First-principles data

charge-compensated Ga-doped tetragonal Hf$_{0.5}$Zr$_{0.5}$O$_2$ (P42/nmc) with Ga on 12.5% of cation sites and vacancies on 3.12% of O sites, polar-phase (001) in-plane lattice, ε$_∥$ = +2%, this phase in its lowest-energy epitaxial orientation, single quasirandom Hf$_{14}$Zr$_{14}$Ga$_4$O$_{62}$ supercell by r2SCAN+rVV10 (remark: the tetragonal cell is distorted, and is tetragonal only on average) → mean Bader charge of Ga 1.97 e, mean Bader charge of Hf 2.73 e, mean Bader charge of Zr 2.69 e, mean Bader charge of O -1.35 e
gas-phase dissociative ionization e⁻ + SnMe2(NH2) → SnMe(NH2) + CH3⁺ + 2 e⁻ by r2SCAN-D4//ωB97X-D3(BJ) (remark: not checked against measurements) → thermochemical threshold energy at 0 K 11.33 eV
Sn–O hydrolysis (cluster: Sn(OH)$_2$F-OSn(OH)$_3$, model for: SnO$_2$, reagent and solvent: water), pure-water hydrolysis, 3 explicit water molecules added by LC-ωPBE-D3(BJ)/SMD//B3LYP-D4 (remark: this method missed its lab check; the change with temperature is unreliable; the metal has fewer neighbors than in many solids, so may react far more easily than its film; the metal may hold too few waters; ωB97M-V's barriers on metals are below measured ones; forms with a further bridge, which can be much lower, were left out) → log10 of the Eyring rate per bond in s⁻¹ (80 °C, in pure water) 6.3, log10 of the Eyring rate per bond in s⁻¹ (160 °C, in pure water) 7.5
intralayer interstitial Cr in free-standing monolayer MoSe$_2$ (2H phase) by HSE06 (remark: the same atoms are lower as another defect; not checked against measurements) → binding energy of the free neutral atom to the sheet (positive if bound) -1.03 eV
diamond cubic Si (Fd-3m), C on Si's site next to N on Si's site, charge -1, atom: Si with 1 N at 1.83 Å and 3 Si at 2.36 to 2.42 Å, 1.8 Å from the defect by PBEsol ΔSCF on r2SCAN geometries (remark: such values missed their lab check; one k-point can split like atoms by about 0.3 eV; the frozen core may make Si's shifts 10 to 20% too large) → core-level Si 2p binding-energy shift (relative to the perfect crystal) 0.57 eV
single Ta_Si defect 0.4 Å beneath the Si-terminated NbSi$_2$(10-12) surface by rev-vdW-DF2 (remark: this method missed its lab check on pure metals) → substitution energy (Ta taken from solid Ta, Si returned to solid Si) 2.04 eV, segregation energy (from the like site 4.1 Å deep, negative if this site is favored) 0.23 eV
monoclinic YAl$_3$N$_4$ (Cm), $\mathrm{La_{Y}}$, ordered alloy by DD-RSH-CAM → zero phonon line (electron capture at charge +1) 3.27 eV, relaxation energy (electron capture at charge +1) 0.78 eV, mean phonon energy (electron capture at charge +1) 68 meV, lower bound on the Huang Rhys factor (electron capture at charge +1) 11.5, classical barrier to nonradiative capture (electron capture at charge +1) 1.98 eV, emission peak if radiative (electron capture at charge +1) 2.49 eV
isolated Pd adatom on Pd(111) by transition-state theory on RPBE with PBEsol's prefactor (remark: the same calculation in r2SCAN+rVV10 missed its lab check on barriers; the slab's magnetism may be an artefact; only a scale, as the barrier is under 3 kT) → rate per path of hopping in the easiest direction (250 °C) 2e+11 s⁻¹, rate per path of hopping in the easiest direction (400 °C) 3.3e+11 s⁻¹